Computed values

Bi5AuSr8 (I-4, no. 82) / r²SCAN+rVV10 / bulk over shear modulus 1.76 / longitudinal sound speed 2.97 km/s / transverse sound speed 1.69 km/s / mean sound speed 1.88 km/s / Debye temperature 169 K / minimum lattice thermal conductivity 0.32 W/(m K)
BeZn3Se4 (P-43m, no. 215) / r²SCAN / bulk over shear modulus 1.97 / longitudinal sound speed 4.75 km/s / transverse sound speed 2.62 km/s / mean sound speed 2.91 km/s / Debye temperature 313 K / minimum lattice thermal conductivity 0.72 W/(m K)
AuCoSe2 (P21/m, no. 11) / r²SCAN / interband ε2 (3 eV) 8.6 / interband ε2 (5 eV) 7.6
C26H36N2O4 (P-1, no. 2) / r²SCAN+rVV10 / gap slope with pressure -220 meV/GPa / computed gap slope with log volume 2.33 eV / computed least direct gap slope with log volume 2.35 eV / hydrostatic bulk modulus 10.6 GPa
CoAc2CaO6 (P21/c, no. 14) / HSE / sizes of the largest moments within atomic spheres (Co) 1.02 μB
Y3LaO6 (C2, no. 5) / r²SCAN / electrons per atom (filled shells, O 2p) 4.9 / band centre from the valence band top (filled shells, O 2p) -1.37 eV
Ga3Ba3Ge2 (Cmcm, no. 63) / r²SCAN / states at the Fermi level per eV per atom of its element (Ba 5d) 0.34 / states at the Fermi level per eV per atom of its element (Ga 4s) 0.024 / states at the Fermi level per eV per atom of its element (Ga 4p) 0.24 / states at the Fermi level per eV per atom of its element (Ge 4s) 0.014 / states at the Fermi level per eV per atom of its element (Ge 4p) 0.11
In4Zn2La3 (C2/m, no. 12) / r²SCAN / magnetisation 0.029 T / spin polarisation at Fermi level 11 %
C6H8O3 (P21/c) / r²SCAN+rVV10 shifted to the HSE06 gap / refractive index at 589 nm (at 47° from c) 1.60 / refractive index at 589 nm (along b) 1.61 / refractive index at 589 nm (at 25° from a) 1.68
NaMo2O13P3 (P21/c, no. 14) / HSE / computed least direct gap 3.09 eV
TlCeBr4 (C2/c) / HSE / computed band gap 4.23 eV
ordered TiGe0.5Si1.5 (Pmmn, no. 59) / r²SCAN / mean interband ε2 from 800 to 2500 nm 26
PaRbOS2 (P21/m, no. 11) / r²SCAN+rVV10 shifted to the HSE06 gap / onset of direct absorption at 1 per μm 3.62 eV / computed onset above band gap 0.15 eV / onset of direct absorption at 10 per μm 3.70 eV / direct absorption at 589 nm 0.00 per μm / efficiency of an ideal solar cell 0.5 μm thick by direct absorption 0.9 %
AlSc2La (P4/mmm, no. 123) / r²SCAN / absorption of a small sphere in water (400 to 700 nm) 16 μm²/μm³ / absorption of a small sphere in water (700 to 1350 nm) 4.3 μm²/μm³
Cu2CaF6 (C2/m, no. 12) / r²SCAN / hole mass (at 4° from [10−1]) 18 m_e / hole mass (along b) 22 m_e
InNi4Mg (F-43m, no. 216) / r²SCAN / mean Bader basin volume (Mg) 5.4 Å³ / mean Bader basin volume (Ni) 13.9 Å³ / mean Bader basin volume (In) 17.7 Å³